Simulation summary

1. Zn3N2 in Ia-3, Cd substituting for Zn, 1 in 24: r2SCAN computed gap between the highest occupied and lowest unoccupied levels 0.027 eV